Calculated properties

detailed balance with unit sticking on optB88-vdW//rev-vdW-DF2 run on Al(N(CH3)2)2(dmap) adsorbed on Al/Ni-terminated NiAl(110), dmap: 1-dimethylamino-2-propoxide (remark: the same calculation in rev-vdW-DF2 missed its lab check on binding energies) finished: log10 of the desorption rate constant in s⁻¹ at 200 °C = -6.5, log10 of the desorption rate constant in s⁻¹ at 300 °C = -1.7, log10 of the desorption rate constant in s⁻¹ at 400 °C = 1.6
detailed balance with unit sticking on rev-vdW-DF2 run on EtCpH on Mo(110), EtCpH: 1-ethylcyclopentadiene (remark: this method missed its lab check on binding energies) finished: log10 of the desorption rate constant in s⁻¹ at 200 °C = -9.0, log10 of the desorption rate constant in s⁻¹ at 300 °C = -4.1, log10 of the desorption rate constant in s⁻¹ at 400 °C = -0.7
detailed balance with unit sticking on rev-vdW-DF2 run on cod adsorbed on Al/Ir-terminated IrAl(110), cod: 1,5-cyclooctadiene (remark: this method missed its lab check on binding energies) finished: log10 of the desorption rate constant in s⁻¹ at 200 °C = -0.2, log10 of the desorption rate constant in s⁻¹ at 300 °C = 3.1, log10 of the desorption rate constant in s⁻¹ at 400 °C = 5.5
detailed balance with unit sticking on rev-vdW-DF2 run on [Al(CH3CH(CH2)CH3)2(Me-amd)] adsorbed on a (110)-oriented CoAl substrate with a mixed Al/Co terminating layer, Me-amd: N,N'-dimethylacetamidinate (remark: this method missed its lab check on binding energies; the program warned about an electronic state) finished: log10 of the desorption rate constant in s⁻¹ at 200 °C = -0.9, log10 of the desorption rate constant in s⁻¹ at 300 °C = 3.1, log10 of the desorption rate constant in s⁻¹ at 400 °C = 5.8
detailed balance with unit sticking on RPBE//rev-vdW-DF2 run on Si-terminated PtSi(011) with adsorbed cyclo[CH(SiCl3)CHCHCHCH] (axes b < a < c) (remark: the same calculation in rev-vdW-DF2 missed its lab check on binding energies) finished: log10 of the desorption rate constant in s⁻¹ at 200 °C = 10.0, log10 of the desorption rate constant in s⁻¹ at 300 °C = 11.6, log10 of the desorption rate constant in s⁻¹ at 400 °C = 12.6
detailed balance with unit sticking on r2SCAN+rVV10//rev-vdW-DF2 run on SiBr3N(CH3)2 on Si-terminated hexagonal MoSi2(10-11) (remark: the same calculation in rev-vdW-DF2 missed its lab check on binding energies) finished: log10 of the desorption rate constant in s⁻¹ at 200 °C = 10.8, log10 of the desorption rate constant in s⁻¹ at 300 °C = 12.0, log10 of the desorption rate constant in s⁻¹ at 400 °C = 12.8
detailed balance with unit sticking on RPBE//rev-vdW-DF2 run on O2 adsorbed on Si-terminated MnP-type RhSi(011) (axes b < a < c) (remark: the same calculation in rev-vdW-DF2 missed its lab check on binding energies) finished: log10 of the desorption rate constant in s⁻¹ at 200 °C = -0.8, log10 of the desorption rate constant in s⁻¹ at 300 °C = 2.2, log10 of the desorption rate constant in s⁻¹ at 400 °C = 4.2
detailed balance with unit sticking on optB88-vdW//rev-vdW-DF2 run on cyclo[CH2CH2CH2CH2CH2] adsorbed on Al-terminated γ-TiAl(110) (remark: the same calculation in rev-vdW-DF2 missed its lab check on binding energies) finished: log10 of the desorption rate constant in s⁻¹ at 200 °C = 11.2, log10 of the desorption rate constant in s⁻¹ at 300 °C = 11.9, log10 of the desorption rate constant in s⁻¹ at 400 °C = 12.3
detailed balance with unit sticking on RPBE//rev-vdW-DF2 run on adsorbed atomic I on Si-terminated Mo3Si(110) (remark: the same calculation in rev-vdW-DF2 missed its lab check on binding energies) finished: log10 of the desorption rate constant in s⁻¹ at 200 °C = -7.3, log10 of the desorption rate constant in s⁻¹ at 300 °C = -3.6, log10 of the desorption rate constant in s⁻¹ at 400 °C = -1.0
detailed balance with unit sticking on optB88-vdW//rev-vdW-DF2 run on CH3F adsorbate on the silicon-terminated (111) face of TiSi2 in the C54 structure (remark: the same calculation in rev-vdW-DF2 missed its lab check on binding energies) finished: log10 of the desorption rate constant in s⁻¹ at 200 °C = 11.9, log10 of the desorption rate constant in s⁻¹ at 300 °C = 12.1, log10 of the desorption rate constant in s⁻¹ at 400 °C = 12.2
detailed balance with unit sticking on RPBE//rev-vdW-DF2 run on Ru(dmpd)2 adsorbed on Ru(10-15), dmpd: 2,4-dimethylpentadienyl (remark: the same calculation in rev-vdW-DF2 missed its lab check on binding energies; some starts fell apart, so it may be short-lived) finished: log10 of the desorption rate constant in s⁻¹ at 200 °C = 2.8, log10 of the desorption rate constant in s⁻¹ at 300 °C = 5.5, log10 of the desorption rate constant in s⁻¹ at 400 °C = 7.3
detailed balance with unit sticking on optB88-vdW//rev-vdW-DF2 run on Pt(MeCp)(CH3)3 adsorbed on Pt(111) (remark: the same calculation in rev-vdW-DF2 missed its lab check on binding energies) finished: log10 of the desorption rate constant in s⁻¹ at 200 °C = 3.1, log10 of the desorption rate constant in s⁻¹ at 300 °C = 5.8, log10 of the desorption rate constant in s⁻¹ at 400 °C = 7.6
detailed balance with unit sticking on rev-vdW-DF2 run on C2H4 adsorbed on Si-terminated TaSi2(10-12) (remark: this method missed its lab check on binding energies) finished: log10 of the desorption rate constant in s⁻¹ at 200 °C = 6.4, log10 of the desorption rate constant in s⁻¹ at 300 °C = 8.3, log10 of the desorption rate constant in s⁻¹ at 400 °C = 9.6
detailed balance with unit sticking on optB88-vdW//rev-vdW-DF2 run on adsorbed RhCl(CO)2 on Rh(111) (remark: the same calculation in rev-vdW-DF2 missed its lab check on binding energies) finished: log10 of the desorption rate constant in s⁻¹ at 200 °C = -18.9, log10 of the desorption rate constant in s⁻¹ at 300 °C = -12.4, log10 of the desorption rate constant in s⁻¹ at 400 °C = -8.0
detailed balance with unit sticking on RPBE//rev-vdW-DF2 run on adsorbed CO on W(110) (remark: the same calculation in rev-vdW-DF2 missed its lab check on binding energies) finished: log10 of the desorption rate constant in s⁻¹ at 200 °C = 0.5, log10 of the desorption rate constant in s⁻¹ at 300 °C = 3.2, log10 of the desorption rate constant in s⁻¹ at 400 °C = 5.1
detailed balance with unit sticking on r2SCAN+rVV10//rev-vdW-DF2 run on Al(CH3CH(CH2)CH3)2(Me-amd) adsorbed on Al-terminated RuAl(100), Me-amd: N,N'-dimethylacetamidinate (remark: the same calculation in rev-vdW-DF2 missed its lab check on binding energies) finished: log10 of the desorption rate constant in s⁻¹ at 200 °C = 1.2, log10 of the desorption rate constant in s⁻¹ at 300 °C = 4.7, log10 of the desorption rate constant in s⁻¹ at 400 °C = 7.1
detailed balance with unit sticking on rev-vdW-DF2 run on CoCl2 on the Co/Si-terminated (100) surface of CoSi (remark: this method missed its lab check on binding energies) finished: log10 of the desorption rate constant in s⁻¹ at 200 °C = -23.7, log10 of the desorption rate constant in s⁻¹ at 300 °C = -16.4, log10 of the desorption rate constant in s⁻¹ at 400 °C = -11.4
detailed balance with unit sticking on r2SCAN+rVV10//rev-vdW-DF2 run on CH3NCNCH3 adsorbed on Si-terminated CoSi2(111) (remark: the same calculation in rev-vdW-DF2 missed its lab check on binding energies) finished: log10 of the desorption rate constant in s⁻¹ at 200 °C = -10.4, log10 of the desorption rate constant in s⁻¹ at 300 °C = -5.4, log10 of the desorption rate constant in s⁻¹ at 400 °C = -1.8
detailed balance with unit sticking on rev-vdW-DF2 run on adsorbed ZnCl2 on Co(0001) (remark: this method missed its lab check on binding energies; some starts fell apart, so it may be short-lived) finished: log10 of the desorption rate constant in s⁻¹ at 200 °C = -0.8, log10 of the desorption rate constant in s⁻¹ at 300 °C = 1.9, log10 of the desorption rate constant in s⁻¹ at 400 °C = 3.8
detailed balance with unit sticking on RPBE//rev-vdW-DF2 run on SiCl2I2 adspecies on the Si termination of tetragonal WSi2(112) (remark: the same calculation in rev-vdW-DF2 missed its lab check on binding energies; an adsorbate has partly split) finished: log10 of the desorption rate constant in s⁻¹ at 200 °C = 11.9, log10 of the desorption rate constant in s⁻¹ at 300 °C = 12.6, log10 of the desorption rate constant in s⁻¹ at 400 °C = 13.0
detailed balance with unit sticking on r2SCAN+rVV10//rev-vdW-DF2 run on MoOBr2 surface species on a Mo5Si3(110) slab with silicon termination (remark: the same calculation in rev-vdW-DF2 missed its lab check on binding energies) finished: log10 of the desorption rate constant in s⁻¹ at 200 °C = -26.8, log10 of the desorption rate constant in s⁻¹ at 300 °C = -18.7, log10 of the desorption rate constant in s⁻¹ at 400 °C = -13.1
detailed balance with unit sticking on rev-vdW-DF2 run on SiF3I adsorbed on δ-Ni2Si(100) (b < a < c setting) with Ni termination (remark: this method missed its lab check on binding energies) finished: log10 of the desorption rate constant in s⁻¹ at 200 °C = 8.6, log10 of the desorption rate constant in s⁻¹ at 300 °C = 9.8, log10 of the desorption rate constant in s⁻¹ at 400 °C = 10.7
detailed balance with unit sticking on r2SCAN+rVV10//rev-vdW-DF2 run on adsorbed CH3 on Ir(211) (remark: the same calculation in rev-vdW-DF2 missed its lab check on binding energies) finished: log10 of the desorption rate constant in s⁻¹ at 200 °C = -11.8, log10 of the desorption rate constant in s⁻¹ at 300 °C = -6.9, log10 of the desorption rate constant in s⁻¹ at 400 °C = -3.5